Te₂Se [#160] by mTASK => calculated smallest direct gap 1.096 eV
HfVTi₂N₄ [#65] by PBEsol => elastic Debye temperature 748.3 K